With HSE06 on r²SCAN+rVV10 geometries, we obtain for a vacuum-separated ZrO$_2$ (110) slab containing 5 cation planes and constructed from the cubic structure (space group Fm-3m) (pristine surface, fixed symmetry) (remark: not checked against measurements; keeps its phase only while its symmetry is held; the k-mesh can miss a band edge) an ionisation energy I (mean of top and bottom faces) of 5.62 eV, a mean electron affinity of the two faces of 1.40 eV and a calculated band-gap energy (counting any surface states) of 4.22 eV.
Calculations on an unsupported (001) nanosheet comprising 4 cationic layers of orthorhombic Pbcn-HfO$_2$ (clean slab, indexed to a 4.9 × 5.7 × 5.2 Å bulk cell) with r²SCAN+rVV10 (remark: the same calculation in HSE06 missed its lab check; the k-mesh can miss a band edge) yield an ionisation energy from the bulk band edge (mean of both faces) of 7.69 eV.
Calculations on a free-standing (111) film of 5 cation layers cut from polar orthorhombic (Pca21) Hf0.5Zr0.5O2 (polar axis c, Hf and Zr in alternate planes, with 3 NH3 taken up on each face per 45 Å² cell) with one-shot HSE06 on r²SCAN+rVV10 orbitals and geometries (remark: not checked against measurements; sensitive to the arrangement of H; the k-mesh can miss a band edge) yield a surface ionization energy at the positive end of the polarization of 3.81 eV and an IP (P⁻ surface) of 5.15 eV.